* Hf5Ga2Ge3 in R-3m: r2SCAN meta-GGA density 10.27 g/cm³, mean distance to the nearest neighbour 2.693 Å, lattice constant a 3.730 Å, lattice constant c 50.32 Å, mean distance from the Ge site to its 6 nearest neighbours 2.668 Å
* Ag$_3$Co$_3$CuRh in P$\bar{4}$m2: GGA-PBEsol density 10.39 g/cm³, mean distance to the nearest neighbour 2.590 Å, lattice constant a 3.830 Å, lattice constant c 7.265 Å, mean distance from the Rh site to its 12 nearest neighbours 2.722 Å
* Co$_4$LaSn$_2$Y$_2$ in C2/m: r2SCAN meta-GGA density 7.092 g/cm³, mean distance to the nearest neighbour 2.561 Å, lattice constant a 10.43 Å, lattice constant b 4.207 Å, lattice constant c 8.473 Å, β of the conventional cell 95.72 °
* fcc iron, -1% uniaxial strain along [110]: r2SCAN meta-GGA density 7.563 g/cm³, mean distance to the nearest neighbour 2.446 Å, longest distance from Fe to its first shell of neighbours 2.642 Å, mean transverse strain 1.243 % [experiment: unstrained Fe (γ, fcc, Fm-3m): density = 7.65 g/cm³ (high-temperature phase)]
* bismuth in I4/mmm: GGA-PBEsol density 11.53 g/cm³, mean distance to the nearest neighbour 3.395 Å, lattice constant a 3.965 Å, lattice constant c 3.831 Å, mean distance from the Bi site to its 14 nearest neighbours 3.620 Å [experiment: Bi (phase not stated): density = 9.8 g/cm³ (solid phase)]
* Al$_2$In$_2$PSb$_3$ in R3m: r2SCAN meta-GGA density 4.729 g/cm³, mean distance to the nearest neighbour 2.629 Å, lattice constant a 4.381 Å, lattice constant c 86.17 Å, mean distance from the Al site to its 4 nearest neighbours 2.642 Å
* InMoIr2 in P4/mmm: r2SCAN meta-GGA density 15.69 g/cm³, mean distance to the nearest neighbour 2.747 Å, lattice constant a 2.870 Å, lattice constant c 7.648 Å, mean distance from the In site to its 12 nearest neighbours 2.873 Å
* Bi3Ga2AlCd3Te3 in No. 8, ordering with Cm symmetry, 56% of pairs unlike: r2SCAN meta-GGA density 6.224 g/cm³, mean distance to the nearest neighbour 2.739 Å, lattice constant a 15.28 Å, lattice constant b 13.67 Å, lattice constant c 7.850 Å, β of the conventional cell 100.0 °
* Cd2Be2SeTe3 in P3m1: r2SCAN meta-GGA density 5.371 g/cm³, mean distance to the nearest neighbour 2.515 Å, lattice constant a 4.201 Å, lattice constant c 14.25 Å, mean distance from the Be site to its 4 nearest neighbours 2.496 Å
* pyrite-type iridium oxide, +1.5% biaxial strain in the (001) plane: r2SCAN meta-GGA density 12.44 g/cm³, mean distance to the nearest neighbour 2.009 Å, shortest distance from Ir to its first shell of neighbours 2.009 Å, longest distance from Ir to its first shell of neighbours 2.023 Å, strain normal to the (001) plane -1.388 % [experiment: unstrained IrO2 (P42/mnm): density = 11.7 g/cm³]
* Fe6MnGe in P4/mmm: GGA-PBEsol density 8.655 g/cm³, mean distance to the nearest neighbour 2.421 Å, lattice constant a 3.948 Å, lattice constant c 5.696 Å, mean distance from the Mn site to its 8 nearest neighbours 2.408 Å
* Zr2PdSi2 in P4/mbm: r2SCAN meta-GGA density 6.762 g/cm³, mean distance to the nearest neighbour 2.540 Å, lattice constant a 6.461 Å, lattice constant c 4.060 Å, mean distance from the Zr site to its 15 nearest neighbours 3.065 Å
* S$_3$Sn$_2$Zn in I4/mmm: rVV10 density 4.645 g/cm³, mean distance to the nearest neighbour 2.488 Å, lattice constant a 4.115 Å, lattice constant c 16.84 Å, mean distance from the Zn site to its 6 nearest neighbours 2.721 Å
* Hg$_5$P$_4$Sr in P$\bar{3}$m1: r2SCAN meta-GGA density 8.546 g/cm³, mean distance to the nearest neighbour 2.693 Å, lattice constant a 4.298 Å, lattice constant c 14.75 Å, mean distance from the Hg site to its first shell of neighbours 2.788 Å
* Br$_6$CrRu in C2/m: r²SCAN+rVV10 density 5.015 g/cm³, mean distance to the nearest neighbour 2.501 Å, lattice constant a 6.291 Å, lattice constant b 11.22 Å, lattice constant c 6.290 Å, β of the conventional cell 109.3 °
* Al$_5$N$_2$Sb$_3$ in Cm: r2SCAN meta-GGA density 4.394 g/cm³, mean distance to the nearest neighbour 2.220 Å, lattice constant a 12.15 Å, lattice constant b 3.177 Å, lattice constant c 11.03 Å, β of the conventional cell 110.3 °
* inverse perovskite InNTi$_3$, -2.4% uniaxial strain along [001]: r2SCAN meta-GGA density 6.155 g/cm³, mean distance to the nearest neighbour 2.255 Å, shortest distance from In to its first shell of neighbours 2.945 Å, longest distance from In to its first shell of neighbours 2.998 Å, mean transverse strain 1.261 % [experiment: unstrained InNTi3 (cubic, Pm-3m): density = 6.15 g/cm³ (X-ray density)]
* AsCa$_2$Cs$_2$P in P4mm: HSE06 hybrid DFT density 3.452 g/cm³, mean distance to the nearest neighbour 3.195 Å, lattice constant a 5.143 Å, lattice constant c 8.215 Å, mean distance from the Ca site to its 4 nearest neighbours 2.945 Å
* AgInSn in F$\bar{4}$3m: r2SCAN meta-GGA density 7.668 g/cm³, mean distance to the nearest neighbour 2.885 Å, lattice constant a 6.662 Å, mean distance from the Ag site to its 8 nearest neighbours 2.885 Å
* AgAu$_5$Bi$_2$Ga$_2$ in P3m1: GGA-PBEsol density 12.41 g/cm³, mean distance to the nearest neighbour 2.710 Å, lattice constant a 4.440 Å, lattice constant c 12.93 Å, mean distance from the Ag site to its 7 nearest neighbours 2.855 Å
* Co4PdSi5 in P4/m: GGA-PBEsol density 7.230 g/cm³, mean distance to the nearest neighbour 2.373 Å, lattice constant a 6.449 Å, lattice constant c 2.665 Å, mean distance from the Pd site to its 14 nearest neighbours 2.674 Å
* Cd$_3$Hg$_2$Se$_5$ in R3m: r2SCAN meta-GGA density 6.441 g/cm³, mean distance to the nearest neighbour 2.665 Å, lattice constant a 4.358 Å, lattice constant c 53.29 Å, mean distance from the Cd site to its 4 nearest neighbours 2.662 Å
* NpSb2 in P4/nmm: GGA-PBEsol (remark: not the ground state) density 10.36 g/cm³, mean distance to the nearest neighbour 3.051 Å, lattice constant a 4.265 Å, lattice constant c 8.467 Å, mean distance from the Sb site to its first shell of neighbours 3.099 Å
* AuBiSr in P4/nmm: r2SCAN meta-GGA density 9.042 g/cm³, mean distance to the nearest neighbour 3.088 Å, lattice constant a 4.997 Å, lattice constant c 7.261 Å, shortest distance from Au to another atom 3.019 Å
* HfMn$_2$MoO$_8$ in Cmmm: GGA-PBEsol density 6.812 g/cm³, mean distance to the nearest neighbour 1.928 Å, lattice constant a 6.468 Å, lattice constant b 6.519 Å, lattice constant c 5.924 Å, mean distance from the Mo site to its 6 nearest neighbours 1.959 Å
* Cu$_3$P$_2$Sc in P$\bar{3}$m1: r2SCAN meta-GGA density 5.931 g/cm³, mean distance to the nearest neighbour 2.404 Å, lattice constant a 3.879 Å, lattice constant c 6.393 Å, mean distance from the Sc site to its 14 nearest neighbours 2.934 Å
* C$_{12}$H$_{16}$ZnN$_2$S$_8$ in C2/m: rVV10 density 1.646 g/cm³, mean distance to the nearest neighbour 1.317 Å, lattice constant a 15.97 Å, lattice constant b 7.675 Å, lattice constant c 9.665 Å, β of the conventional cell 119.7 °
* Sc4Si5Ge3 in Cm: r2SCAN meta-GGA density 4.277 g/cm³, mean distance to the nearest neighbour 2.609 Å, lattice constant a 7.542 Å, lattice constant b 7.413 Å, lattice constant c 7.708 Å, β of the conventional cell 104.1 °
* Ba$_3$Pb$_4$ in Immm: r2SCAN meta-GGA density 7.172 g/cm³, mean distance to the nearest neighbour 3.359 Å, lattice constant a 4.867 Å, lattice constant b 5.303 Å, lattice constant c 22.26 Å, mean distance from the Pb site to its first shell of neighbours 3.084 Å
* NiRu in Pm$\bar{3}$m: r2SCAN meta-GGA density 10.97 g/cm³, mean distance to the nearest neighbour 2.504 Å, lattice constant a 2.892 Å, mean distance from the Ru site to its 8 nearest neighbours 2.504 Å
* CsO$_4$RbW in I$\bar{4}$: r2SCAN meta-GGA density 3.563 g/cm³, mean distance to the nearest neighbour 2.109 Å, lattice constant a 6.792 Å, lattice constant c 9.418 Å, mean distance from the W site to its 4 nearest neighbours 1.792 Å
* carbon ditelluride in Pbcn: HSE06+D3 density 3.825 g/cm³, mean distance to the nearest neighbour 1.896 Å, lattice constant a 6.621 Å, lattice constant b 8.590 Å, lattice constant c 8.157 Å, mean distance from the Te site to its first shell of neighbours 1.896 Å